Compound  System  Theory  Remark  Result
unsupported (101) nanosheet comprising 6 cationic layers of orthorhombic Pca21-HfO2  polar c axis, OH⁻ groups added to the positive face and H⁺ ions to the negative face, 1 of each per 36 Å² surface cell  r2SCAN+rVV10  the same calculation in HSE06 missed its lab check; sensitive to the arrangement of H; the k-mesh can miss a band edge  ionization energy from the bulk VBM at the positive polar surface 6.38 eV; bulk-referenced ionization potential of the negatively polarized surface 6.26 eV
C49 hafnium disilicide  -  r2SCAN+rVV10//rev-vdW-DF2  -  formation energy -0.59 eV atom⁻¹
amorphous-phase InGaZnO4  In atom (bonded to 4 O and 1 H; to 5 O without the defect; 2.00 Å from the defect) at an O vacancy holding one H (charge +1; as H on metal; the missing O was bonded to 3 In and 1 Zn; nearest metals Zn at 1.8 Å, In at 2.1 Å, In at 2.4 Å, In at 2.5 Å and Ga at 3.6 Å)  r2SCAN  not checked against measurements; a learned potential made the glass; without the cell's charged background, about 0.2 eV higher per unit of positive charge; with the core hole its sign may differ  ΔEB(In 1s, initial state) with respect to the pristine-film In average 0.74 eV; ΔEB(In 1s, initial state) with respect to the same site in the defect-free cell 0.48 eV
wurtzite-type Al0.67Sc0.33N containing Si at 6.25% of cation sites and charge-balancing cation vacancies at 2.08% of cation sites  σ = 0, monodomain, single SQS configuration, Al28Sc16Si3N48  LDA  the same calculation in r2SCAN+rVV10 missed its lab check  piezoelectric charge coefficient (d33) 28.7 pm/V; piezoelectric charge coefficient (d31) -9.8 pm/V; piezoelectric charge coefficient (d15) -3.5 pm/V; film piezoelectric modulus d33,f under substrate clamping, along c 14.69 pm/V
α-quartz silica  vacancy on the oxygen sublattice, charge -1, spin 1/2, about C1 symmetry, nucleus: O with 2 Si at 1.61 Å, 3.88 Å from the atom with the most spin  r2SCAN on HSE06 geometries  a lower, rearranged state exists; in a test radical the isotropic part was over 25% off the all-electron value  ¹⁷O Fermi contact term -6.41 MHz; uniaxial hyperfine constant b of the oxygen-17 nucleus (A∥ = a + 2b) -0.50 MHz
a single Au adatom at a close-packed step of Mo(110)  -  PBEsol  -  adsorption energy difference between the foot of the step and the terrace (step minus terrace, negative if the step is favored) -0.490 eV
aqueous conversion of [Ni(C2H3O2)2(H2O)3] (distorted octahedral, triplet, ligand bound by 3 carboxyl O) to [Ni(C2H3O2)2(H2O)4] (octahedral, triplet, ligand bound by 2 carboxyl O)  balanced by liquid water; ligand, in any protonation state: acetate  ωB97M-V/SMD//B3LYP-D4 with no outer waters  not checked against measurements  standard Gibbs free energy change at 25 °C 2.6 kJ mol⁻¹
one Pt atom on free-standing monolayer 1T-ZrS2 with one S vacancy in the upper face  -  HSE06+rVV10 on r2SCAN+rVV10 geometries  the same calculation in r2SCAN+rVV10 missed its lab check  binding energy at the global-minimum site with respect to the free atom, positive if bound 6.68 eV; energy of the transition state for crossing the sheet, with the free atom as zero -4.18 eV; ΔE at the most stable site, relative to an adatom on the defect-free sheet -1.87 eV; energy of the penetration transition state referenced to the adatom on the pristine sheet 0.62 eV
gaseous BH2(SiMe3)  name: (trimethylsilyl)borane  binary-encounter-Bethe (BEB) theory on Hartree-Fock orbitals with an ωB97M-V threshold  not checked against measurements  total electron-impact ionization cross section at 70 eV 14.9 Å²; total electron-impact ionization cross section at 100 eV 14.2 Å²; total electron-impact ionization cross section at 200 eV 10.9 Å²; total electron-impact ionization cross section at 500 eV 6.26 Å²; total electron-impact ionization cross section at 1000 eV 3.76 Å²
water molecule taken up intact or as two OH groups by an amorphous oxide of indium, gallium and zinc in the atomic ratio 5:1:6  at a site beside a void where it rests at charge 0 as two hydroxyls, with O bonded to Zn at 2.06 Å, In at 2.23 Å, In at 2.42 Å, and O bonded to Zn at 1.93 Å, Zn at 1.98 Å, Zn at 2.13 Å  HSE06  a learned potential made the glass; not checked against measurements, and a related check on crystals missed; one site in one model  energy of the dissociated state (two OH groups) relative to the molecular state -1.10 eV
reaction TaH2Cp2* → TaH2(Cp)* + (Cp)* on Si-terminated TaSi2(10-12)  -  optB88-vdW//rev-vdW-DF2  the same calculation in rev-vdW-DF2 missed its lab check; the barrier may be far too high, as the path may not begin at the reactant's lowest pose  energy barrier for the surface reaction from the adsorbed initial state 1.22 eV
amorphous In-Ga-Zn-O (In:Ga:Zn = 1:3:6)  O atom (bonded to 2 In, 1 Ga and 1 Zn; 3.03 Å from the defect) at an O vacancy holding one H (charge +1; as H on metal; the missing O was bonded to 1 In, 2 Ga and 1 Zn; nearest metals Ga at 1.8 Å, Zn at 1.9 Å, In at 2.6 Å, Ga at 2.9 Å and Ga at 3.3 Å)  LAK on r2SCAN geometries  such values missed their lab check; a learned potential made the glass; includes a lasting rearrangement of the glass; the sign means little, as η is near 1  ¹⁷O C_Q 3.98 MHz